Calculated properties

formula	case	theory	Mo-N internuclear distance across the new bond in the optimized product structure [angstrom]	H-O internuclear distance across the new bond in the optimized product structure [angstrom]
hydroxylated α-cristobalite SiO2(101) with 4.9 single silanols per nm²	reaction O-MoCl4* + N2H4 → O-MoCl3(NHNH2)* + HCl (co-reactant's ligand exchange; following O-H* + MoCl5 → O-MoCl4* + HCl; the grafted Mo is bonded to one O of the surface), periodic surface cell, 1.63 nm²	r²SCAN+rVV10	1.97	0.96